{"formula": "orthorhombic Br1 Cl3 Cs2 Mg1", "sg": "Immm, orthorhombic", "xc": "DFT-r2SCAN", "B0 [GPa]": 20}